Computed values

With LDA, we obtain for m-phase ZrO2 (P21/c) with a titanium content of 6.25% of all cations (in-plane lattice fixed to the polar phase's (001) plane at +1% biaxial strain, most stable orientation of this phase, one Zr30Ti2O64 special quasirandom structure) (remark: not checked against measurements) a shortest edge of the pseudocubic cell of 5.045 Å, a middle edge of the pseudocubic cell of 5.176 Å and a longest edge of the pseudocubic cell of 5.253 Å.
With ωB97M-V/C-PCM//B3LYP-D4, we obtain for B-O bond cleavage in [BF3-OH]⁻ by HF in aqueous solution (1 M etchant, +3 explicit H2O, direct reaction, no adduct formed) (remark: this method missed its lab check) a Gibbs energy of the reactant complex relative to the separated reactants (25 °C) of 9.4 kJ/mol, a Gibbs energy of the transition state relative to the separated reactants (B-F forms and B-O breaks, 25 °C) of 113.8 kJ/mol and a Gibbs energy of the product complex relative to the separated reactants (25 °C) of -8.6 kJ/mol.
Calculations on a Zn atom (bonded to 4 O; 2.56 Å from the defect) at interstitial H (charge +1; as a hydroxyl; nearest metals Zn at 2.3 Å, Zn at 2.6 Å, Zn at 2.6 Å, Zn at 2.7 Å and Ga at 2.8 Å) in amorphous InGaZnO4 with r2SCAN (remark: not checked against measurements; a learned potential made the glass; without the cell's charged background, about 0.2 eV higher per unit of positive charge; with the core hole its sign may differ) yield an initial-state Zn 1s binding-energy shift (relative to its element's mean in the defect-free film) of -0.02 eV and an initial-state Zn 1s binding-energy shift (relative to the same atom without the defect) of -0.03 eV.
Calculations on 1/3[1-100](0001) slip in hafnium metal in P6_3/mmc, #194 (3% compressive strain normal to the plane, including the work done against the constant normal stress) with r2SCAN yield a slip vector length of 1.847 Å.